With r2SCAN+rVV10, we obtain for P-6m2 WN (0001) on a P63/mmc La (0001) substrate a separation work of 4.91 J/m2, a minimum interfacial distance of 2.29 Å and a Φ(WN) − Φ(La) of 3.78 eV. With r2SCAN+rVV10, we obtain for R-3c Al2O3 (0001) on a P4/nmm LaCuOS (101) substrate a separation work of 1.80 J/m2, a minimum interfacial distance of 1.75 Å and an interfacial dipole energy of 0.0418 eV.